1. NaPbIrH6 (No. 216), Mn_Ir defect, substituted fraction x = 1/4: r²SCAN (remark: doubtful) largest spin moment on one atom 1.800 μB
2. AlZn15S10Te6 (No. 1): MS-B86bl (remark: doubtful) largest spin moment on one atom 0.015 μB